First-principles data

potassium bismuthide (K3Bi) [P6_3/m] by r2SCAN+rVV10 => density 2.60 g/cm³, energy above competing phases 60 meV/atom, states at Fermi level 0.07 per eV per atom [measured: K3Bi (hexagonal, P63/mmc): density 2.98 g/cm³ (calculated (X-ray) density)]
NaLiGeF6 [R3] by an optimally tuned hybrid with spin-orbit coupling => calculated band gap 12.8 eV